Q: What does LDA give for a sheet of 3R-MoS₂ in R3m, no. 160 (1 layer)?
A: The electron affinity χ is 4.3 eV.
When MoS2 (P63/mmc) is measured, the electron affinity is 4 eV.

Task: estimate the WC result for a (001) film of ScN (about 14 Å thick, with In for the outermost Sc).
Answer: electron affinity χ 3.9 eV

Task: estimate the PBE result for the α-LiFeO2-type LiInO₂(001) surface (9.3 Å film).
Answer: electron affinity χ 4.1 eV

Q: What does r²SCAN give for the (100) surface of RbO in Immm (8.3 Å film)?
A: The electron affinity χ is 0.5 eV.

Q: What does HSE06 give for a sheet of monoclinic Bi₂Sb₂SeTe₅ in Cm, no. 8 (1 layer) (remark: doubtful)?
A: The electron affinity χ is 4.3 eV.

Q: What does r²SCAN give for the tetragonal ordered Ba₀.₅Sr₀.₅Cl₂(101) surface in P4/mmm, no. 123 (16.3 Å film)?
A: The electron affinity χ is 1.7 eV.

Q: What does PBE+D3 give for the rhombohedral InGaNAs(112̄0) surface in R3m, no. 160 (3.7 Å film)?
A: The electron affinity χ is 3.8 eV.

Q: What does r2SCAN+D3(BJ) give for a sheet of orthorhombic MoSSe in Pnma, no. 62 (2 layers)?
A: The electron affinity χ is 4.1 eV.